{"compound": "bare Mo(110)", "system": "S atom (bonded to 4 Mo of the surface) of adsorbed atomic S, coverage 0.89 per nm²", "method": "r²SCAN on r²SCAN+rVV10 geometries", "S Bader charge (ground state) [e]": -0.89, "Bader charge of S with the core hole (hole charge included) [e]": -0.67, "Bader electron gain ΔN of the adsorbate in response to core ionization (overestimates the transferred charge)": 0.78}
{"compound": "hexagonal Ti5Si3", "space_group": "P6_3/mcm", "system": "S bound to the Ti vacancy, most stable of the nonequivalent Ti vacancy sites, S neighboring 5 Ti", "method": "r2SCAN meta-GGA", "S Bader charge [e]": -1.36, "QTAIM atomic basin volume of S [Å^3]": 19.9}
{"compound": "2H-MoS2", "space_group": "P6_3/mmc", "system": "H–Ti defect pair (H_{i}–Ti_{Mo}), 2H polytype, at the measured lattice, charge -1, atom: S with 1 Ti at 2.39 Å and 2 Mo at 2.41 Å, 2.4 Å from the defect", "method": "r2SCAN meta-GGA", "net Bader charge on S in the ground state [e]": -0.72, "S Bader charge variation ΔQ with respect to the perfect lattice [e]": -0.10}
{"compound": "one sulfur atom introduced into the amorphous WSi2 structure", "system": "in one cell, at the most stable site, with nearby atoms Si 2.19, Si 2.36, Si 2.36, W 2.47 Å away", "method": "r2SCAN meta-GGA", "remark": "a most stable site has a host atom moved to another place, and a lower one may have been missed; a learned potential made the glass", "q_Bader(S) [e]": -1.35, "approximate V̄_S per atom [Å^3]": 23.1, "largest displacement of any host atom (here W) [Å]": 2.66}
{"compound": "monoclinic HfO2", "system": "Sc–S defect pair (Sc_{Hf}–S_{O}), charge +3, on the O site with 3 Hf at 2.04 to 2.14 Å, atom: S with 2 O at 1.64 to 1.65 Å, 1 Sc at 2.48 Å and 4 Hf at 2.64 to 3.14 Å, part of the defect", "method": "r2SCAN meta-GGA", "net Bader charge on S in the ground state [e]": 1.01}
{"compound": "symmetrically dimerized bare diamond(100)(2×1) surface", "system": "S atom (in C2H5S; bonded to C, and to C of the surface) of reacted EtSH (split into C2H5S (on C) and H (on C)), θ = 0.99 nm⁻²", "method": "r²SCAN on r²SCAN+rVV10 geometries", "remark": "other products may be lower", "S Bader charge (ground state) [e]": 0.02, "Bader charge of S with the core hole (hole charge included) [e]": 0.01, "Bader electron gain ΔN of the adsorbate in response to core ionization (overestimates the transferred charge)": 0.59}